Simulation summary

GGA-PBEsol gives HfZr₆N₇ in R-3m (at 6 GPa) a density of states N(E) averaged over approximately EF ± 0.4 eV of 0.317 states/eV per atom. HSE predicts that GdLa₃O in P4/mmm has a calculated energy band gap of 0.0 eV. GGA-PBEsol predicts that Ca₂Cd₃Cu₂ in C2/m (+0.8% biaxial strain in the (001) plane) has a cell volume per atom of 21 Å^3/atom. r²SCAN gives Ge₃Si₂C₃ in P-6m2 a calculated lowest direct bandgap of 0.430 eV. HSEsol gives InSeI in P3m1 a CBM effective mass of 0.44 m_e. MACE-MPA-0 (machine-learned potential) gives Cr₃Si in Fm-3m a longitudinal wave speed cL in a polycrystal of 6.661 km s⁻¹, a shear sound speed (polycrystalline) of 3.133 km s⁻¹ and a Debye characteristic temperature from elastic data of 467.1 K. In experiments on Cr3Si (Pm-3n), the Debye temperature is 439 K (film, from parallel-resistor fit to resistivity curve, Bloch-Grüneisen resistivity fit). r²SCAN predicts that SrCa₂Sn₄ in Immm (remark: without LO-TO splitting) has a highest Γ-point phonon frequency of 189 cm-1. BLYP gives TiPd₂Ag₄ in C2/m (+1% uniaxial strain along [010]) a calculated energy band gap of 0.0 eV. r²SCAN gives InBSb₂ in P3m1 a density of states N(E) averaged over approximately EF ± 0.2 eV of 0.280 states/eV per atom. TPSS gives CsBaHgBi in F-43m a harmonic mean of the directional hole effective masses of 0.369 m_e. HSE gives HfCr4In3 in P4/mmm (remark: doubtful: it relaxed to a cell whose proportions differ from the given one's by over 8%) a softest optical mode frequency at q = 0 (negative if unstable) of 60.50 cm-1. r²SCAN predicts that W2Ti3C5 in R-3m has a lattice parameter a of 3.066 Å, a lattice constant c of 37.80 Å, a crystal density of 9.251 g/cm³ and an average nearest-neighbor distance of 2.165 Å. M06-2X predicts that hexagonal WSi₂ (+1% uniaxial strain along [0001]) has a threshold energy for strong absorption (10 per micrometer) of 3.513 eV, a reflectance at 589 nm of 37.69 %, a refractive index at a wavelength of 589 nm of 4.181, a 589 nm extinction coefficient of 0.000, a refractive index at a wavelength of 193 nm of 4.149 and a 193 nm extinction coefficient of 2.430. In experiments on unstrained WSi2 (C11b, I4/mmm), the refractive index is 3.793 (single crystal, at 400 nm, in the basal plane, reflectivity and ellipsometry). GGA-PBEsol gives CoAuInSb in P2/m a density of states N(E) averaged over approximately EF ± 0.2 eV of 0.533 states/eV per atom. r²SCAN predicts that GeSi₅ in C222 (-1.5% biaxial strain in the (001) plane) has a calculated lowest direct bandgap of 0.670 eV. PET-OMat-S (machine-learned potential) predicts that TiWMo₂Co₁₂ in P-6m2 (remark: without LO-TO splitting) has a highest Γ-point phonon frequency of 292 cm-1.